First-principles data

We ran r²SCAN+rVV10 on monoclinic HfO2 (P21/c) alloyed with La and Nb at 6.25% and 6.25% of the metal sites, respectively (clamped to the polar phase's (001) plane at 0% biaxial strain, in its own lowest orientation, one quasi-random Hf28La2Nb2O64 cell) and found that its Bader charge of La (average) is 2.13 e.
When vacancy-compensated La-doped Pca2₁ HfO2 (La on 6.25% of cation sites, vacancies on 1.56% of O sites) with the dopants filling adjacent cation planes normal to b in turn (stress-free, Hf30La2O63 cell) is calculated with r²SCAN+rVV10, the Bader charge of La (average) is 2.14 e, the Bader charge of Hf (average) is 2.73 e and the Bader charge of O (average) is -1.36 e.
When the antipolar Pbca phase of ZrO2 with La substituted on 12.5% of the cation sites and 3.12% of the O sites vacant for charge compensation (clamped to the polar phase's (111) plane at +2% biaxial strain, in its own lowest orientation, one quasi-random Zr28La4O62 cell) is calculated with r²SCAN+rVV10, the Bader charge of La (average) is 2.16 e, the Bader charge of Zr (average) is 2.68 e and the Bader charge of O (average) is -1.35 e.